First-principles data

Formula	Symmetry	Functional	Remark	K_0 [GPa]
Sn2Ca4Te3Se3	C2/m, monoclinic	PBEsol	doubtful: it relaxed to a cell whose proportions differ from the given one's by over 8%	46
BaAgAuS2	Cmme	PET-OMAD-S (machine-learned potential)	-	58
AgMgBa	P4/nmm, tetragonal	PBEsol	-	25
SnPbCdS3	Pmn2_1, orthorhombic	PET-MAD-S 1.6 (machine-learned potential)	-	41
Rb2TiBr2Cl4	I4/mmm	PBEsol	-	13
CdBa2Sb2	Cmc2_1, orthorhombic	SevenNet-0 (machine-learned potential)	-	25
Zn4SSe2Te	I-42m	AM05+U	-	61
Ba4N2HBr	R-3m, rhombohedral	PBEsol	-	39
Rh2TaB4	Immm, orthorhombic	PET-OMat-S (machine-learned potential)	-	290
Ga2In2AsSb3	P-4m2, tetragonal	PBEsol	-	50
NbIrPb	F-43m	PET-MAD-S 1.6 (machine-learned potential)	-	163
Pd2P4SO11	P2, monoclinic	PBEsol	-	32
Sn3Si2	I41/amd	PBEsol	-	55
NbLuMg2O6	R3, rhombohedral	PBEsol	-	151
Mg4SbPN6	Cm, monoclinic	PET-OMAD-S (machine-learned potential)	-	134
AuPd	Pmma, orthorhombic	r2SCAN	-	168
KFePb2O6	R3	PBEsol	not the ground state	79
Co2Ni4Pt3	C2/m	PET-OMat-S (machine-learned potential)	-	212
GaIn4P4As	I-4m2, tetragonal	PET-OMat-S (machine-learned potential)	-	58
GaMnV	I4mm, tetragonal	PET-OMat-S (machine-learned potential)	-	139
InAl3S4	P63mc	HSE06+D3(BJ)	-	40
CsHS3	P2_1, monoclinic	HSE06	-	7
RbCN	Pmmn, orthorhombic	LDA	-	20
GaCu2BSe4	I-4, tetragonal	LDA	-	92
Cu3La2Ge	Pmm2, orthorhombic	PBEsol	-	78
BiCaSbF8	Cm, monoclinic	PET-MAD-S 1.6+D3(BJ) (machine-learned potential)	-	54
Co4FeGe3	P4/mmm, tetragonal	MACE-MPA-0 (machine-learned potential)	-	182
HgCdBeTe3	P3m1, trigonal	PBEsol	-	45
Ni2MnCa2	C2/m, monoclinic	r2SCAN	-	62
MoGeSi	C2/m	PBEsol	-	199
W2ZnMo3V6	Immm, orthorhombic	PBEsol	-	231
Ir3Cu	R-3m	r2SCAN	-	311